Computed values

crystal; symmetry; case; method; κ_L ∥ a (within one 100 nm grain) [W/(m·K)]; κ_L ∥ b (within one 100 nm grain) [W/(m·K)]; grain-interior phonon thermal conductivity parallel to c at 100 nm grain size [W/(m·K)]
LiCrP2O7; P21; at 600 K; r2SCAN+U; 2.6; 2.2; 2.2
Ga7S10; R32, rhombohedral; at 300 K; DFT (r2SCAN); 1.5; 1.5; 3.2
Mg30CdZnO32; P4/mmm; at 600 K; DFT (r2SCAN); 6.5; 6.5; 7.2
Ca2AlNbO6; P2_1/c, monoclinic; at 600 K; DFT (r2SCAN); 3.2; 3.1; 3.2
ZnBe2Te3; Cc, monoclinic; at 300 K; DFT (r2SCAN); 6.9; 5.9; 7.0
CuZn2AlSe4; I-42m; at 600 K; DFT (r2SCAN); 2.1; 2.1; 2.2
Ge2P2S6; P2_1/c, monoclinic; at 300 K; DFT (r2SCAN); 2.0; 0.69; 1.2
chromium sesquisulfide (Cr2S3); P2_1/m, monoclinic; at 300 K; DFT (r2SCAN); 4.2; 13; 4.5
KCrSnS4; Pm, monoclinic; at 300 K; DFT (r2SCAN); 2.5; 3.7; 0.79
SrSi6N8; Imm2, orthorhombic; at 600 K; DFT (r2SCAN); 5.6; 4.6; 7.6
CuFeAlO4; P4_122, tetragonal; at 300 K; r2SCAN+U; 2.7; 2.7; 2.8
CuAuF5; P-1, triclinic; at 300 K; DFT (r2SCAN); 2.0; 1.7; 1.9
BaBi2O4; C2/m, monoclinic; at 300 K; r2SCAN+rVV10; 0.68; 4.3; 1.0
thallium tetrafluoroaluminate (TlAlF4); C2/c, monoclinic; at 300 K; DFT (r2SCAN); 0.94; 3.2; 3.4
Zn3InGaO6; R3m, rhombohedral; at 600 K; DFT (r2SCAN); 7.9; 7.9; 3.3
CaMn2P2; P-3m1; at 300 K; DFT (r2SCAN); 6.5; 6.5; 5.1